First-principles data

Calculations on a freestanding (011)-oriented ZrO2 thin film 12 cation layers thick, cut from the ferroelectric orthorhombic Pca2_1 phase (polar along c, 1×2 lateral cell, O²⁻ excess on the positive face and equal deficit on the negative face, each 1 per 76 Å²) with LDA on r2SCAN+rVV10 geometries (remark: not checked against measurements; the bare film is only metastable) yield a surface charge-pair formation energy E_f with respect to the clean film (per pair, negative when favoured) of -3.283 eV. Calculations on a freestanding (100)-oriented antipolar Pbca Hf0.5Zr0.5O2 thin film with a thickness of 6 cation layers (orientation referred to a 10.0 Å × 5.2 Å × 5.1 Å cell, cation planes alternately Hf and Zr, 1 surface O replaced 1:1 with NH per 27 Å² on each face) with r2SCAN on r2SCAN+rVV10 geometries (remark: not checked against measurements; the bare film is only metastable) yield a total-energy change per substitution of NH for O on the bare film, with uptake of NH3 and release of H2O (negative when energetically favoured) of 1.163 eV. Calculations on a free-standing (011) film of 8 cation layers cut from polar orthorhombic (Pca21) HfO2 (polar axis c, at -1.5% biaxial strain, with 1 × (OH⁻ added on the positive face and H⁺ added on the negative face) per 36 Å² cell) with LDA on r2SCAN+rVV10 geometries (remark: not checked against measurements; the bare film is only metastable) yield a reaction energy relative to the bare film per pair of charges added to the surfaces, with uptake of H2O (negative if favorable) of -4.059 eV.